DFT results

Within r²SCAN, Mo8Mn (I4/mmm) is found to have a bare plasma frequency ω_pl of 3.76 eV, an rms electron group velocity at E_F of 3.59 ×10⁵ m/s, a ρ_0λ product of 14.7 ×10⁻¹⁶ Ω m², a lowest plasma frequency ω_p of 3.50 eV, a maximum plasma frequency of 4.22 eV and a best-axis ρλ of 11.7 ×10⁻¹⁶ Ω m².
Ni2FeS4 (Fd-3m) was studied in r²SCAN, where its B_0 equals 89 GPa.
Within r²SCAN, Mg2MnVN4 (Pmn21) is found to have a B_0 of 135 GPa.
Ca4CuGa (I422) was studied in r²SCAN, where its unscreened intraband plasma energy equals 3.55 eV, its minimum unscreened ħω_p over polarizations equals 2.98 eV, its first (lowest) plasmon energy equals 10.48 eV, its localised surface plasmon Q factor (−ε_1/ε_2) for 633 nm light equals 1.4, its percentage of solar radiation absorbed by an opaque slab equals 28 % and its daylight transmission at 10 nm thickness equals 54 %.
Sr2ScPt7P3 (I-4m2) was studied in r²SCAN, where its reflectance (λ = 450 nm) equals 44 %, its reflectance (λ = 550 nm) equals 54 %, its reflectance (λ = 633 nm) equals 55 % and its reflectance (λ = 650 nm) equals 57 %.
Within r²SCAN, V4Zn5 (I4/mmm) is found to have a mean Bader atomic volume of vanadium of 12.3 Å3 and a mean Bader atomic volume of zinc of 14.8 Å3.
Within r²SCAN, Li2Ca2Ta3O10 (I4/mmm) is found to have a Ca 3d partial density of states at the Fermi level per eV per Ca atom of 0.056, a Ta 5d partial density of states at the Fermi level per eV per Ta atom of 0.68 and an O 2p partial density of states at the Fermi level per eV per O atom of 0.037.
Within r²SCAN, carrollite (copper cobalt sulfide) is found to have a formation energy of -0.52 eV/atom.
Ba8H2As4O (I4/mmm) was studied in r2SCAN+rVV10 shifted to the HSE06 gap, where its refractive index extrapolated to infinite wavelength equals 2.78, its high-frequency dielectric constant equals 7.71, its 589 nm refractive index equals 3.25, its long-wavelength Δn equals 0.038, its birefringence value (Δn) at λ = 589 nm equals 0.197 and its optical absorption edge at 1 μm⁻¹ (direct transitions only) equals 1.25 eV.
Within r²SCAN, orthorhombic lithium titanyl phosphate is found to have a mean Bader atomic volume of lithium of 3.1 Å3, a mean Bader atomic volume of titanium of 7.0 Å3, a mean Bader atomic volume of phosphorus of 2.7 Å3 and a mean Bader atomic volume of oxygen of 14.5 Å3.
Within r²SCAN, Pd6AuSn (P4/mmm) is found to have a shear elastic modulus of 40.6 GPa, a Young's modulus (Y) of 113 GPa, a Poisson's ratio ν of 0.39, a density of 12.6 g/cm^3, a bulk modulus of 171 GPa and a universal anisotropy index A^U of 1.8.
Within r²SCAN, Sc2NiZnC (P4/mmm) is found to have an electric field gradient (EFG) V_zz at scandium nuclei of -8.45 ×10²¹ V/m², a scandium electric field gradient (EFG) asymmetry parameter of 0.28, a modulus of the scandium nuclear quadrupole coupling e²Qq/h of 45.0 MHz, a highest-frequency Sc NQR line of 9.56 MHz, an electric field gradient (EFG) V_zz at nickel nuclei of -4.87 ×10²¹ V/m² and a nickel electric field gradient (EFG) asymmetry parameter of 0.00.